Compound  Space group  Method  Volume per atom [Å^3/atom]
Ir4NdCsSi4  No. 123  DFT (r2SCAN)  21